Q: What does transition-state theory on HSE06-D3(BJ)//r2SCAN+rVV10 with a ωB97M-V cluster correction give for the etch step (*O)3Si(OH) + HF(g) + H2O(g) → (*O)3SiF + H2O(g) + H2O(g) (HF replacing OH, with H2O as the proton's relay) on amorphous SiO<sub>2</sub> with a surface concentration of 1.4 free –OH sites/nm² (surface Si with pre-reaction bonds to O of 1.62, 1.63, 1.65 and 1.66 Å, of which the 1.62 Å one breaks, lateral cell area 1.45 nm²) (remark: r2SCAN+rVV10 missed its lab check on barriers; one patch of a glass that a learned potential made; one site of one small amorphous model; the products lie above the transition state; the surface is metastable, as it has a lower form)?
A: The log10 k (k in s⁻¹, reaction from the adsorbed state, 25 °C) is -0.1, the log10 k (k in s⁻¹, reaction from the adsorbed state, 250 °C) is 4.8 and the log10 k (k in s⁻¹, reaction from the adsorbed state, 600 °C) is 7.3.

Task: estimate the RPBE//rev-vdW-DF2 result for the reaction Ru(chd)(CO)3* → Ru(CO)3* + chd* on Al-terminated RuAl(100) precovered with 16.1 H per nm² (1.61 nm² cell, chd: 1,3-cyclohexadiene) (remark: a lower path may have been missed; only an estimate, as no saddle converged).
Answer: activation energy from the adsorbed reactant 0.68 eV and E<sub>a</sub>,app (from the gas-phase reactant) 0.69 eV

Task: estimate the r2SCAN+rVV10 result for antipolar orthorhombic (Pbca) ZrO2 with S on 1.56% of the anion sites (Zr<sub>32</sub>O<sub>63</sub>S supercell, zero stress).
Answer: cell volume divided by the number of cation sites 33.95 Å³

Q: What does r2SCAN+rVV10 give for the reaction GeH3SiH3(g) + H* → SiH3* + GeH4(g) (exchange with a surface group; the molecule's Si atom gives one of its own H atoms to the leaving group, and takes the surface's) at a surface Si atom on hydrogen-passivated silicon (111) surface (simulation cell of area 1.15 nm²) (remark: its k-points omit Γ, so the gap may be too wide)?
A: The vacuum-aligned highest occupied eigenvalue of the initial slab is -5.00 eV, the E<sub>LUMO</sub> of the slab vs. vacuum (before the step) is -3.74 eV and the E<sub>HOMO</sub> (slab, vs. vacuum, after reaction, any gas product removed) is -5.00 eV.

Q: What does rev-vdW-DF2 give for the reaction Hf(N(CH3)2)3(NH3)* → Hf(N(CH3)2)3(NH2)* + H* on Hf/N-terminated HfN(100) (remark: this method puts whole depositions too far uphill)?
A: The energy of reaction with all species adsorbed separately is -1.81 eV.

Q: What does LAK on r2SCAN geometries give for an In atom (bonded to 5 O; 3.99 Å from the defect) at an O vacancy (charge 0; the missing O was bonded to 2 In and 2 Zn; nearest metals In at 1.7 Å, Zn at 1.7 Å, In at 2.4 Å, Zn at 2.7 Å and Zn at 3.1 Å) in a-InGaZnO (In:Ga:Zn = 5:1:6) (remark: such values missed their lab check, which had only other elements; a learned potential made the glass)?
A: The ¹¹⁵In quadrupole coupling C_Q (eQV_zz/h) is 114 MHz.

Q: What does r2SCAN ΔSCF on r2SCAN+rVV10 geometries give for a C atom (in CH3; bonded to 3 H, and to 2 Cu of the surface) of the adsorbed product of the step AlMe3 → AlMe2* + Me* on bare (110)-oriented copper surface (coverage = 0.93/nm2) (remark: its lab check passed, but had no case like this; the product may have lower forms)?
A: The C 1s binding energy (referenced to the Fermi level, calibrated to one measured line) is 283.46 eV.

Q: What does LAK with a full core hole on r2SCAN geometries give for an O atom (neighbours Ga at 1.94 Å (which has 5 O), Zn at 2.09 Å (4 O), In at 2.23 Å (6 O), In at 2.38 Å (6 O)) in a-InGaZnO (In:Ga:Zn = 1:2:1) (defect-free quenched configuration #7, spectral broadening 1 eV, measured ZnO peak used as the energy calibration standard) (remark: not checked against measurements; a learned potential made the glass)?
A: The O K-edge XAS peak cross-section (1st of 3 peaks) is 1.07 Mb, the O K-edge absorption cross section at the 2nd of 3 peaks is 0.73 Mb and the photoabsorption cross-section σ at the 3rd of 3 O K-edge peaks is 0.80 Mb.

Task: estimate the r2SCAN+rVV10 with HSE06 band edges result for a Nb<sub>In</sub> center in zinc-blende InSb (remark: a charge may not be stable; this method missed its lab check).
Answer: lowest stable charge state 0.00 e

Q: What does HSE06 hybrid DFT give for S<sub>C</sub>–C<sub>i</sub> in C (space group Fd-3m) (most stable configuration of each charge state)?
A: The minimum principal component of the elastic dipole tensor, charge state +2, Fermi level at the valence band maximum (positive for expansion) is 27.9 eV, the P<sub>2</sub> (principal elastic dipole components ordered P<sub>1</sub> ≤ P<sub>2</sub> ≤ P<sub>3</sub>, positive = expansive), q = +2, E<sub>F</sub> = E<sub>VBM</sub> is 46.6 eV and the largest eigenvalue of the defect force-dipole tensor at charge +2, with the Fermi level at the valence band edge (positive when the defect expands the lattice) is 70.1 eV.

Task: estimate the r2SCAN+rVV10 on rescaled r2SCAN geometries result for interstitial S diffusion in Ru (space group P6<sub>3</sub>/mmc) (remark: not checked against measurements; the small cell strains the interstitial, raising its energy; the small cell strains the saddle, raising its energy).
Answer: activation barrier for 3D migration neglecting zero-point vibrational energy 1.08 eV and ZPE-corrected 3D migration barrier (ZPE from r2SCAN) 1.07 eV

Task: estimate the HSE06 hybrid DFT result for Hf on Al's site next to a vacancy of O in rhombohedral LaAlO3 (space group R-3c) (in its lowest form at each charge) (remark: rough, as the host's stress is far from linear; the supercell may bias an open shell's anisotropy; not checked against measurements).
Answer: minimum principal component of the elastic dipole tensor, charge state -1, Fermi level at the valence band maximum (positive for expansion) 14.1 eV, P<sub>2</sub> (principal elastic dipole components ordered P<sub>1</sub> ≤ P<sub>2</sub> ≤ P<sub>3</sub>, positive = expansive), q = -1, E<sub>F</sub> = E<sub>VBM</sub> 16.9 eV and largest eigenvalue of the defect force-dipole tensor at charge -1, with the Fermi level at the valence band edge (positive when the defect expands the lattice) 19.6 eV

Task: estimate the r2SCAN+rVV10 result for the band of the O-H stretch of OH bonded to two Zn (one mode per cell) at the reacting site before the step O-H* + HfCl4 → O-HfCl3* + HCl on amorphous InGaZnO<sub>4</sub> surface carrying 6.9 × 10¹⁴ OH/cm² (simulation cell of 1.2 nm²) (remark: such values missed their lab check in r2SCAN+rVV10; one small patch, and a learned potential made the glass).
Answer: harm. freq. 3762 1/cm, anharmonic wavenumber estimated from a Morse potential 3573 1/cm and vibrational wavenumber in the harmonic approximation with hydrogen exchanged for deuterium 2739 1/cm

Task: estimate the r2SCAN+rVV10 result for the reaction I(g) → I(surface) on initially unpassivated 4H-SiC(11-20) with 3.7 nm⁻² adsorbed I (cell area 1.07 nm²) (remark: this method missed its lab check on metals).
Answer: mean energy of reaction for building up this coverage from zero -2.62 eV

Q: What does ωB97M-V/SMD//B3LYP-D4 give for Sn–O bond cleavage in Sn(CH<sub>3</sub>)<sub>2</sub>(OH)-OSn(OH)<sub>2</sub>CH<sub>3</sub> (tin-oxo photoresist cluster model) by H<sub>3</sub>PO<sub>4</sub> in aqueous solution (3 additional explicit water molecules, 1 M etchant, pathway in which the metal first binds the incoming group) (remark: this method missed its lab check; no saddle was found, so a constrained structure stands in for it; includes the metal's uptake of water; the metal may hold too few waters; forms with a further bridge, which can be much lower, were left out)?
A: The G(TS2) − G(separated reactants) for the Sn–O bond-breaking step at 25 °C is -16.3 kJ/mol.

Task: estimate the r2SCAN-D4/SMD//B3LYP-D4 with no outer waters result for the aqueous conversion of [Cd(HSO4)(H2O)5]⁺ (octahedral, singlet, ligand bound by 1 sulfuryl O, protonated at sulfuryl O) to [Cd(HSO4)(H2O)6]⁺ (capped octahedral, singlet, ligand bound by 1 sulfuryl O, protonated at sulfuryl O) (balanced by liquid water; ligand, in any protonation state: sulfate) (remark: not checked against measurements).
Answer: change in standard Gibbs free energy at 25 °C 5.2 kJ/mol

Q: What does r2SCAN+rVV10 give for GaN (wurtzite), Ca content 16.7% and Ti content 16.7% of cation sites ((0001)-oriented film at +2% epitaxial strain, biaxial, one Ga<sub>32</sub>Ca<sub>8</sub>Ti<sub>8</sub>N<sub>48</sub> special quasirandom structure, uniform switching through the hexagonal layered (h-BN-type) phase) (remark: this method missed its lab check; real films switch at far lower fields)?
A: The intrinsic E<sub>c</sub> from the steepest slope of the path (forward) is 23.3 MV/cm and the intrinsic switching field from the maximum slope of the energy path, backward is 22.8 MV/cm.

Q: What does HSE06 on r2SCAN geometries give for an O atom (bonded to 1 Ga and 2 Zn; 3.04 Å from the defect) at an O vacancy holding one H (charge -1; as H on metal; the missing O was bonded to 1 In and 2 Zn; nearest metals Zn at 1.6 Å, Zn at 1.8 Å, In at 1.8 Å, Zn at 2.8 Å and In at 2.9 Å) in a-InGaZnO (In:Ga:Zn = 1:1:4) (remark: such values missed their lab check; a learned potential made the glass; metals trap two of the electrons, and in HSE06 such forms are almost never as stable as charge +1)?
A: The oxygen-17 quadrupolar coupling C_Q is 4.95 MHz.

Task: estimate the LAK on r2SCAN geometries result for an O atom (bonded to 4 Zn; 2.83 Å from the defect) at interstitial H (charge -1; as H on metal; nearest metals Zn at 1.6 Å, Zn at 1.8 Å, Zn at 3.0 Å, Zn at 3.0 Å and Zn at 3.2 Å) in amorphous Ga-Zn oxide (Ga:Zn = 1:5) (remark: such values missed their lab check; a learned potential made the glass; usually not the lowest form at this charge).
Answer: oxygen-17 quadrupolar coupling C_Q -2.04 MHz

Task: estimate the r2SCAN+rVV10 result for the reaction Al* + 3 F* + TMEDA(g) → Al vacancy + AlF3(TMEDA)(g) (TMEDA = tetramethylethylenediamine) at a top Al atom (originally bonded to 6 F) on six-coordinate site of α-AlF<sub>3</sub>(01-12) (cell area 1.92 nm²) (remark: not checked against measurements).
Answer: energy change of the overall reaction per etched atom 3.45 eV

Q: What does HSE06 on r2SCAN geometries give for an H atom (of a hydroxyl; nearest O at 0.972 and 2.09 Å; its O has Ga at 1.89 Å (which has 4 O), Ga at 1.91 Å (5 O)) at interstitial H (charge -1; as a hydroxyl; nearest metals Ga at 2.5 Å, Ga at 2.6 Å, Ga at 2.8 Å, Ga at 3.0 Å and Ga at 3.2 Å) in amorphous InGaO_x (In/Ga = 1/5) (remark: such values missed their lab check, which had only other elements; a learned potential made the glass; metals trap two of the electrons, and in HSE06 such forms are almost never as stable as charge +1; includes a lasting rearrangement of the glass)?
A: The electric quadrupole coupling constant C_Q of the ²H nucleus is 0.273 MHz and the asymmetry parameter of the nuclear quadrupole interaction is 0.09.

Q: What does optB88-vdW//rev-vdW-DF2 give for the reaction SiFN(CH3)2* → SiN(CH3)2* + F* on Si-terminated HfSi(210) (axes b < c < a) (remark: the same calculation in rev-vdW-DF2 missed its lab check)?
A: The activation energy from the adsorbed reactant is 0.54 eV.

Task: estimate the PBEsol on HSE06 geometries result for Y<sub>Zr</sub>–H<sub>i</sub> in monoclinic ZrO<sub>2</sub> (charge +1, spin 1/2, about C1 symmetry, nucleus: O with 3 Zr at 2.06 to 2.14 Å, 4.96 Å from the atom with the most spin) (remark: a lower, rearranged state exists).
Answer: isotropic part of the ¹⁷O hyperfine tensor -2.90 MHz, electron–nuclear dipolar coupling constant T for ¹⁷O (A∥ = A<sub>iso</sub> + 2T) -6.89 MHz, oxygen-17 quadrupole coupling constant (QCC) 0.90 MHz and Voronoi spin population of the atom 0.044 electrons

Q: What does TASK give for near-interface O vacancy in SiO<sub>2</sub>/Si(111) (4.5 Å from interface 1 in a-SiO<sub>2</sub>, coordinated by 2 Si) (remark: one site in one model; the same calculation in HSE06 missed its lab check)?
A: The effective Hubbard correlation energy U of the defect at charge +1 is -1.17 eV.

Task: estimate the PBEsol ΔSCF on r2SCAN+rVV10 geometries result for an O atom (bonded to 2 H, and to Co of the surface) of intact adsorbed H2O on bare (0001)-oriented cobalt surface (coverage = 1.19/nm2).
Answer: O 1s binding energy (referenced to the Fermi level, calibrated to one measured line) 533.18 eV

Q: What does harmonic transition-state theory on RPBE//rev-vdW-DF2 give for CH<sub>3</sub>OH* dissociation to CH<sub>3</sub>O* + H* on C<sub>6</sub>H<sub>6</sub>/Mo(321) with 1.2 C<sub>6</sub>H<sub>6</sub> species/nm² (A = 1.67 nm²)?
A: The log10 of the forward rate constant in s⁻¹ at 200 °C is 9.6, the log10 of the forward rate constant in s⁻¹ at 300 °C is 10.2, the log10 of the forward rate constant in s⁻¹ at 400 °C is 10.6 and the log10 of the reverse rate constant in s⁻¹ at 300 °C, per site at unit coverages is -5.4.

Task: estimate the r2SCAN on HSE06 geometries result for La<sub>Hf</sub>–Lu<sub>Hf</sub> in monoclinic HfO<sub>2</sub> (charge -1, spin 1/2, about C1 symmetry, nucleus: O with 3 Hf at 2.13 to 2.21 Å and 1 La at 2.43 Å, 4.45 Å from the atom with the most spin) (remark: this charge is never the stable one; in a test radical the isotropic part was over 25% off the all-electron value).
Answer: isotropic part of the ¹⁷O hyperfine tensor -4.25 MHz and electron–nuclear dipolar coupling constant T for ¹⁷O (A∥ = A<sub>iso</sub> + 2T) -3.00 MHz

Task: estimate the r2SCAN on HSE06 geometries result for Be<sub>B</sub>–C<sub>N</sub> in c-BN (charge -1, spin 1/2, about C3v symmetry, nucleus: B with 4 N at 1.55 to 1.57 Å, 3.83 Å from the atom with the most spin, mean of 3 alike) (remark: in a test radical the isotropic part was over 25% off the all-electron value).
Answer: ¹¹B isotropic HFCC 3.62 MHz and b(¹¹B) (A∥ = a + 2b) 1.06 MHz

Q: What does r2SCAN meta-GGA give for Hf<sub>Al</sub>–v<sub>N</sub> in w-AlN (spin magnetic moments of 1 and 0 μB in charge states +3 and +2, respectively) (remark: the pair isn't bound at some charges; one charge would lose its carrier to a band; such barriers missed their lab check, and real ones can be far lower)?
A: The classical h⁺ capture barrier (CCD curve crossing, q<sub>initial</sub> = +2) is 0.28 eV and the E<sub>b</sub> (Marcus), hole capture, q = +2 is 0.26 eV.

Q: What does DFT (PBEsol) give for an AgScP<sub>2</sub>Se<sub>6</sub> monolayer isostructural with monolayer CuInP<sub>2</sub>S<sub>6</sub> (paraelectric reference structure, own optimized lattice constants) (remark: not checked against measurements; it has no polar well)?
A: The total energy referenced to the polar configuration is 0.0 meV per 10-atom cell.

Q: What does HSE06 on r2SCAN+rVV10 geometries give for (Mg, Hf)-codoped AlN in the rocksalt structure (12.5% and 12.5% of cation sites, respectively) (fully relaxed, single Al<sub>36</sub>Mg<sub>6</sub>Hf<sub>6</sub>N<sub>48</sub> SQS) (remark: the same calculation in r2SCAN+rVV10 missed its lab check)?
A: The total energy difference with respect to the wurtzite phase is 218.4 meV per formula unit.

Task: estimate the ωB97M-V/SMD//B3LYP-D4 result for the HfO<sub>2</sub> model cluster Hf(OH)<sub>3</sub>-OHf(OH)<sub>3</sub> at the second intermediate of its hafnium–oxygen bond cleavage by H<sub>3</sub>PO<sub>4</sub> in aqueous medium (2 further explicit waters, etchant at 1 mol/L, a path on which the metal first binds the new group; at this point: with the bond whole and a new group other than water on the metal).
Answer: Hf–O(leaving group) Wiberg bond index 0.87, intrinsic atomic orbital partial charge on the central hafnium atom 1.70 e and IAO charge on the leaving O -0.84 e